amorphous Hf41Zr32Al27 oxide by r²SCAN+rVV10 (remark: a learned potential made the glass) => ρ 6.78 g/cm3